Computed values

rhombohedral Al7Ca2 (R-3m, No. 166), (01-18) slab
functional: r2SCAN meta-GGA
surface energy σ: 0.9 J/m²

monoclinic Hf3Sr2O8 (C2/m, No. 12)
functional: HSE06 hybrid DFT
calculated band-gap energy: 6.0 eV

tetragonal Y5GeS4 (I4/m, No. 87)
functional: r2SCAN+rVV10
rigidity modulus: 58 GPa
E-modulus: 144 GPa

rhombohedral SnAg17Pt9 (R3m, No. 160), (0001) slab
functional: r2SCAN meta-GGA
surface energy σ: 1.0 J/m²

monoclinic Nb2Ta4C5 (C2/m, No. 12)
functional: r2SCAN meta-GGA
ρ: 12.15 g/cm3
E_hull (compound itself excluded from the hull): 5 meV/atom
cohesive energy: 8.23 eV atom⁻¹
electronic density of states at the Fermi level N(E_F): 0.33 per eV per atom

triclinic Sc6La17CaO36 (P1, No. 1)
functional: r2SCAN meta-GGA
volume: 16 Å3/atom

orthorhombic WHf (Cmmm, No. 65)
functional: r2SCAN meta-GGA
volume: 18 Å3/atom

triclinic Co13Mn4Pr2 (P1, No. 1), spin polarisation off
functional: r2SCAN meta-GGA
volume: 12 Å3/atom